optB88-vdW gives the neutral point defect Hf_V (site 1 of 4) in HfV8W3 (space group P3m1, trigonal) (relative to the pure elements, supercell of 36 atoms) (remark: doubtful: it includes the strain energy of another functional's geometry) a formation energy of 1.34 eV.

r2SCAN gives the neutral point defect V_Se in Ni2Se3 (space group R-3c, rhombohedral) (nickel-rich, 30 atoms/cell) a formation energy of 0.75 eV.

rVV10 gives the neutral point defect Se_i in ordered Hf0.5Ti0.5Se1.5Te0.5 (space group P2_1/m, monoclinic) (relative to the pure elements, supercell of 24 atoms) a formation energy of 1.45 eV.

HSE06 predicts that the neutral point defect V_In (site 3 of 3) in In5GaP4Sb2 (space group C222, orthorhombic) (relative to the pure elements, supercell of 24 atoms) (remark: doubtful: it includes the strain energy of another functional's geometry) has a formation energy of 4.26 eV.

r2SCAN gives the neutral point defect Mg_La (13-fold site) in SrMg4La5 (space group P4/mmm, tetragonal) (relative to the pure elements, supercell of 40 atoms) (remark: doubtful) a formation energy of 0.11 eV.

r²SCAN+rVV10 predicts that a neutral F vacancy (3-fold site) in BaSr2ZnF8 (space group P2/m) (36-atom cell, from the pure elements) (remark: doubtful: it includes the strain energy of another functional's geometry) has a formation energy of 5.87 eV.

SevenNet-l3i5 (machine-learned potential) predicts that the neutral point defect In_Ga in Zr2InGa2 (space group P4/mbm, tetragonal) (relative to the pure elements, supercell of 30 atoms) has a formation energy of 1.02 eV.

PBEsol gives the neutral point defect Ru_Mn in MnRuFeAl (space group R3m, rhombohedral) (relative to the pure elements, supercell of 32 atoms) a formation energy of 1.24 eV.

HSE06 gives the neutral point defect Ni_Pt in RuPtNiAl3 (space group P4mm, tetragonal) (relative to the pure elements, supercell of 24 atoms) (remark: doubtful: it includes the strain energy of another functional's geometry) a formation energy of 0.98 eV.

OFR2 predicts that the neutral point defect V_Zn (site 2 of 4) in MgCoZn12 (space group C2/m, monoclinic) (relative to the pure elements, supercell of 28 atoms) (remark: doubtful: it includes the strain energy of another functional's geometry) has a formation energy of 0.43 eV.

HSE06 predicts that the neutral point defect Mg_Y in Mg3Y3IrPt2 (space group P31m, trigonal) (relative to the pure elements, supercell of 27 atoms) (remark: doubtful: it includes the strain energy of another functional's geometry) has a formation energy of 0.93 eV.

r2SCAN predicts that the neutral point defect H_i in KGa (space group Pnma, orthorhombic) (gallium-rich, 32 atoms/cell) has a formation energy of -0.02 eV.